Calculations on Mg3NiIn [Pmma] with DFT-r2SCAN yield a wavelength (dip in reflectance) of 600 nm and a reflectance (dip in reflectance) of 67 %.